S₂Ta in R-3m, no. 166
functional: r2SCAN+rVV10
density of electronic states g(E) within roughly 0.4 eV on either side of the Fermi level: 0.441 states/eV per atom

monoclinic NbTe₂ in C2/m, no. 12
functional: DFT (PBE)
density of electronic states g(E) within roughly 0.4 eV on either side of the Fermi level: 0.409 states/eV per atom

SSe₃TaW in P3m1, no. 156, bismuth on the sulfur site, substituted fraction x = 1/4
functional: rev-vdW-DF2
density of electronic states g(E) within roughly 0.4 eV on either side of the Fermi level: 0.352 states/eV per atom

GeSi14C in P3m1, neutral Si vacancy (site 3 of 14), 48-atom cell
functional: DFT (PBEsol)
density of electronic states g(E) within roughly 0.4 eV on either side of the Fermi level: 0.137 states/eV per atom